Calculated properties

We ran BLYP on V2RuCoSi2 in Pmn21 (remark: doubtful: it includes the strain energy of another functional's geometry) and found that its formation energy is -0.34 eV per atom.